{"compound": "Mg₃TeSe₂", "space_group": "Cc", "method": "r²SCAN+rVV10", "calculated minimum direct energy gap [eV]": 2.97}
{"compound": "RbTlHg₂Cl₆", "space_group": "P4/mmm", "method": "HSEsol", "calculated minimum direct energy gap [eV]": 3.98, "calculated SOC-corrected band gap [eV]": 2.80, "theoretical density [g cm⁻³]": 5.57, "decomposition energy (negative if stable) [meV/atom]": 12}